First-principles data

Task: estimate the DFT-LDA result for Al3Cr [I4/mmm].
Answer: net spin moment 0.00 μB per atom

Task: estimate the GAM result for In5NP2As2 [R3m] (remark: without LO-TO splitting).
Answer: highest Γ-point phonon frequency 466 cm⁻¹

Q: What does MACE-MPA-0 (machine-learned potential) give for Ta2CO [P3m1]?
A: The heat of formation is -0.83 eV atom⁻¹.

Q: What does r²SCAN give for trigonal BaSi2 [P-3m1] (+1.2% uniaxial strain along [0001])?
A: The lowest zone-centre optic mode frequency (negative when imaginary) is 135.3 cm⁻¹.

Task: estimate the r²SCAN result for BiLaO2Se [P2_1/m] (+1.5% uniaxial strain along [001]).
Answer: distance from lanthanum to the furthest atom in its first coordination sphere 2.431 Å and strain averaged over the two transverse directions -0.496 %

Q: What does HSE give for CdMg3Se2Te2 [R3m]?
A: The heat of formation is -1.06 eV atom⁻¹.

Q: What does HSE give for HgAuCsTe2 [Cmme]?
A: The calculated band gap is 1.48 eV.

Task: estimate the DFT-LDA result for PtRh [R-3m].
Answer: DOS within ~0.2 eV of EF 1.624 states/eV per atom and average vF 4.400 10⁵ m/s